Calculated properties

We ran r2SCAN meta-GGA on fcc Al (+3.38% shear strain between [001] and [110]) and found that its λ$_e$-ph is 0.377 and its 300 K electron mean free path is 27.04 nm. When unstrained Al (Fm-3m) is measured, the electron–phonon coupling constant is 0.39 (crystalline state).

When TiZrW2N4 (Amm2) is calculated with DFT (PBEsol) (remark: doubtful), the λ$_e$-ph is 0.111 and the 300 K electron mean free path is 16.29 nm.

When LaYRuPd (F-43m) is calculated with r2SCAN meta-GGA (remark: doubtful), the λ$_e$-ph is 0.315.

When CaAu$_5$ (F-43m) (on the lattice of SrAu5) is calculated with DFT (PBEsol), the λ$_e$-ph is 0.537 and the 300 K electron mean free path is 6.298 nm.

We ran r2SCAN meta-GGA on Sc4As3S (Cmmm) and found that its λ$_e$-ph is 0.187 and its 300 K electron mean free path is 13.89 nm.

When La3AlO (Pm-3m) is calculated with DFT (PBEsol), the λ$_e$-ph is 0.298 and the 300 K electron mean free path is 8.361 nm.

When W2TiC3 (Cm) is calculated with r2SCAN meta-GGA, the λ$_e$-ph is 0.591 and the 300 K electron mean free path is 3.114 nm.

When body-centered cubic Mo is calculated with r2SCAN meta-GGA, the λ$_e$-ph is 0.419 and the 300 K electron mean free path is 13.28 nm. In experiments on it, the electron–phonon coupling constant is 0.41 (bcc, by McMillan's formula, Coulomb pseudopotential taken as 0.13).

We ran DFT (PBEsol) on TaWMo2As4 (Pmm2) (on the lattice of TaWMo2P4) and found that its λ$_e$-ph is 0.261 and its 300 K electron mean free path is 8.809 nm.

When NbIr3 (Pm-3m) is calculated with r2SCAN meta-GGA, the λ$_e$-ph is 0.226 and the 300 K electron mean free path is 20.07 nm.

We ran DFT (PBEsol) on TaTiW$_2$ (Fm-3m) and found that its λ$_e$-ph is 0.668 and its 300 K electron mean free path is 4.951 nm.

When RuPtGa$_2$ (Fm-3m) is calculated with r2SCAN meta-GGA, the λ$_e$-ph is 0.291 and the 300 K electron mean free path is 13.86 nm.

When CuAl (P2/m) is calculated with DFT (PBEsol), the λ$_e$-ph is 0.296 and the 300 K electron mean free path is 14.50 nm.

We ran DFT (PBEsol) on TiSi (Cmcm) and found that its λ$_e$-ph is 0.137 and its 300 K electron mean free path is 16.46 nm.

We ran r2SCAN meta-GGA on Ta$_5$W$_3$ (Cmmm) and found that its λ$_e$-ph is 0.572 and its 300 K electron mean free path is 6.370 nm.

When LaScGe2 (Amm2) is calculated with r2SCAN meta-GGA, the λ$_e$-ph is 0.666 and the 300 K electron mean free path is 2.981 nm.

We ran DFT (PBEsol) on TaN (Pm-3m) (on the lattice of WN) (remark: doubtful) and found that its λ$_e$-ph is 3.188 and its 300 K electron mean free path is 1.228 nm.

We ran DFT (PBEsol) on TaCu (Cmmm) (on the lattice of TaAl) and found that its λ$_e$-ph is 0.896 and its 300 K electron mean free path is 3.073 nm.

We ran DFT (PBEsol) on PtCu3 (Pm-3m) and found that its λ$_e$-ph is 0.129 and its 300 K electron mean free path is 28.61 nm.

When LaCaAuAg (F-43m) (on the lattice of SrCaAuAg) is calculated with DFT (PBEsol), the λ$_e$-ph is 0.482 and the 300 K electron mean free path is 5.080 nm.

When ZrGe (Cmcm) is calculated with r2SCAN meta-GGA, the λ$_e$-ph is 0.257 and the 300 K electron mean free path is 9.942 nm.

We ran r2SCAN meta-GGA on CaAg2La (Fm-3m) and found that its λ$_e$-ph is 0.464 and its 300 K electron mean free path is 5.648 nm.

When MgRhPdZn (F-43m) is calculated with r2SCAN meta-GGA, the λ$_e$-ph is 0.126 and the 300 K electron mean free path is 32.20 nm.

When MgYIr$_4$ (F-43m) is calculated with DFT (PBEsol) (remark: doubtful), the λ$_e$-ph is 1.885 and the 300 K electron mean free path is 0.886 nm.